## 180° domain wall on (010) in polar orthorhombic (Pca21) HfO2, biaxially strained by +1% in the plane normal to the polar axis, with the tetragonal pattern kept and the polar layers offset by half a cell
HSE06 on r2SCAN+rVV10 geometries results
remark: not checked against measurements
Eb for whole-wall migration by one step, oxygen staying within its cation tetrahedron: 0.1 mJ/m²